Calculated properties

crystal, space group, case, functional, remark, result
AgAl2CuO4, P-6m2, -, DFT-PBE, -, c33 480.2 GPa; c44 26.01 GPa
AsCdPSn, R3m, "(11-20) surface, 6.4 Å film", DFT-PBEsol, -, mean nearest-neighbour distance 2.545 angstrom; vertical distance between the film's topmost and bottommost nuclei 5.015 angstrom; minimum atomic pair distance r_min 2.498 angstrom
auricupride (AuCu3), -, "(111) surface, 6.6 Å film", DFT-PBE, doubtful, density of states within about 0.2 eV of the Fermi energy 0.530 states/eV per atom
Ge3Si, P1, -, DFT-PBEsol, -, calculated widest gap in the density of states around E_F 0.387 eV; calculated highest occupied to lowest unoccupied eigenvalue gap 0.387 eV